Simulation summary

Crystal; Symmetry; Case; Method; Remark; Result; experiment
BeWN2; P63mc; (10-12) surface; r²SCAN; may be polar; surface energy 3.0 J/m²; -
CeP(1 0 0); Fm-3m, #225; -; r2SCAN+rVV10; -; surface energy 1.1 J/m²; -
ClV⁺ in 3C-SiC with back Sn+Sn+Sn at (−1.4, +0.6, −1)% strain; -; -; our DFT code (PBE, 216 sites); -; "zero-field splitting D 875.8 MHz; rhombic splitting E 25.4 MHz; contact coupling a of ¹³C at C1 57.5 MHz; dipolar coupling b of ¹³C at C1 20.4 MHz"; -
delafossite CuAlO₂; R-3m, #166; -; r²SCAN; -; "density 5.15 g/cm³; energy above competing phases -30 meV/atom; cohesive energy 5.58 eV/atom"; density 5.06 g/cm³ (delafossite)
AcAuH2; Fm-3m; (111) surface; r2SCAN+rVV10; -; surface energy 0.8 J/m²; -
CuGaSe₂:N (N_N = 10^18 cm⁻³, T_growth = 575 °C, anion share = 0.9, Cu share = 1); -; -; VASP (PBEsol with hybrid band edges); -; "log10 of the holes per cm³ 17.58; acceptor level 0.0408 eV; log10 of the compensating charge per cm³ 18.59"; -
B-doped Si (7×10¹³ cm⁻³) under −0.6% strain; -; -; VASP (PBEsol); -; "binding energy 35.8 meV; rms radius 3.00 nm; freeze-out temperature 50.8 K"; -
Sb in a dilute Cu–Sb alloy at 385 °C and −1.5 GPa; -; -; PBEsol barriers and modes in the five-frequency model; positive pressure is hydrostatic tension; log10 of the solute's D in cm²/s -15.75; -
TiCoGa₅; P4/mmm, #123; -; BEEF-vdW; -; magnetic moment 0.0 μB per atom; -
diamond (111) with mixed Cl/F/H termination (1/3 ML each) under +1.1% strain; -; -; PBEsol; -; grafting energy 0.835 eV per site; -
NbOBr2F; Cmcm; -; r2SCAN+rVV10; -; formation energy -2.2 eV per atom; -
BaAu(1 1 0); Pm-3m, #221; -; PBE; -; work function 2.4 eV; -
SmPdAg₂; P4/mmm, #123; -; r²SCAN; -; formation energy -0.3 eV per atom; -
MoS2: monolayer MoS2 with 3 H added and 1 S removed, structure 3c6964; -; -; our DFT code (PBEsol); -; energy from the start -0.60 eV; -
RaSrSbH; P4/nmm; -; HSE06; -; computed least direct gap 1.20 eV; -
LaPdP; P63/mmc; (10-12) surface; PET-MAD; -; "adsorption energy of whole CH4 by a learned potential, which relaxed the structures -0.42 eV; energy of CH4's fragments side by side by a learned potential, which relaxed the structures 0.23 eV"; -